DFT results

gas-phase dissociative ionization e⁻ + nPrSH → CH2CH2SH + CH3⁺ + 2 e⁻, parent molecule: 1-propanethiol
functional: B2GP-PLYP-D3(BJ)//ωB97X-D3(BJ)
remark: not checked against measurements
minimum energy thermochemically required for the reaction at 0 K: 13.42 eV

the gas-phase ion-pair formation e⁻ + MoCl(PMe3) → Mo(PMe3)⁺ + Cl⁻ + e⁻
functional: CCSD(T)//ωB97X-D3(BJ)
remark: not checked against measurements
minimum energy thermochemically required for the reaction at 0 K: 6.46 eV

the gas-phase dissociative electron attachment e⁻ + SnCl3Br → SnCl3 + Br⁻
functional: CCSD(T)//ωB97X-D3(BJ)
remark: not checked against measurements
minimum energy thermochemically required for the reaction at 0 K: -0.21 eV

gas-phase ion-pair dissociation e⁻ + AlHBr → AlH⁺ + Br⁻ + e⁻
functional: ωB97M-V//ωB97X-D3(BJ)
remark: not checked against measurements
minimum energy thermochemically required for the reaction at 0 K: 7.74 eV